DFT results

MACE-MPA-0 (machine-learned potential) run on orthorhombic HgSb4Sn2Zn (space group No. 40) finished: arithmetic mean of the Voigt and Reuss shear moduli = 11.41 GPa, Young's modulus (Voigt–Reuss–Hill average) = 31.22 GPa, maximum phonon frequency at Γ (simulation cell) = 188.8 cm-1, total-energy difference E − E(ordered I-4) = 16.04 meV/atom, VRH Poisson's ratio = 0.369, speed of sound (longitudinal, polycrystalline) = 3.017 km s⁻¹
PET-OMat-S (machine-learned potential) run on rhombohedral CuGaLaPd (space group No. 160) finished: arithmetic mean of the Voigt and Reuss shear moduli = 26.66 GPa, Young's modulus (Voigt–Reuss–Hill average) = 71.43 GPa, elastic constant C11 = 124.5 GPa, elastic constant C12 = 58.59 GPa, elastic constant C13 = 49.81 GPa, elastic constant C33 = 105.9 GPa
PET-OMat-S (machine-learned potential) run on ZrPdNiAl (space group P-6m2) finished: arithmetic mean of the Voigt and Reuss shear moduli = 54.50 GPa, Young's modulus (Voigt–Reuss–Hill average) = 145.4 GPa, elastic constant C11 = 223.4 GPa, elastic constant C12 = 119.3 GPa, elastic constant C13 = 96.67 GPa, elastic constant C33 = 243.6 GPa
SevenNet-0 (machine-learned potential) run on tetragonal La2Mg (space group No. 139) (remark: doubtful: it relaxed to a cell whose proportions differ from the given one's by over 8%) finished: arithmetic mean of the Voigt and Reuss shear moduli = 5.13 GPa, Young's modulus (Voigt–Reuss–Hill average) = 14.63 GPa, elastic constant C11 = 34.17 GPa, elastic constant C12 = 31.59 GPa, elastic constant C13 = 31.12 GPa, elastic constant C33 = 37.77 GPa
PET-OMAD-S (machine-learned potential) run on tetragonal BiScTa (space group No. 139) finished: arithmetic mean of the Voigt and Reuss shear moduli = 42.19 GPa, Young's modulus (Voigt–Reuss–Hill average) = 110.9 GPa, elastic constant C11 = 139.3 GPa, elastic constant C12 = 102.5 GPa, elastic constant C13 = 55.29 GPa, elastic constant C33 = 192.2 GPa
DFT-r2SCAN run on rhombohedral ordered PbS0.5Te0.5 (space group No. 166) finished: arithmetic mean of the Voigt and Reuss shear moduli = 28.12 GPa, Young's modulus (Voigt–Reuss–Hill average) = 70.84 GPa, ΔE relative to P4/mmm = -66.40 meV/atom, VRH Poisson's ratio = 0.260, speed of sound (longitudinal, polycrystalline) = 3.330 km s⁻¹
DFT-PBEsol run on InAlPSb (space group P-4m2) finished: arithmetic mean of the Voigt and Reuss shear moduli = 28.89 GPa, Young's modulus (Voigt–Reuss–Hill average) = 74.59 GPa, elastic constant C11 = 103.7 GPa, elastic constant C12 = 30.56 GPa, elastic constant C13 = 45.57 GPa, elastic constant C33 = 84.66 GPa
SevenNet-l3i5 (machine-learned potential) run on tetragonal Au3CeLi2 (space group No. 123) finished: arithmetic mean of the Voigt and Reuss shear moduli = 17.04 GPa, Young's modulus (Voigt–Reuss–Hill average) = 46.69 GPa, elastic constant C11 = 59.49 GPa, elastic constant C12 = 50.46 GPa, elastic constant C13 = 64.59 GPa, elastic constant C33 = 123.0 GPa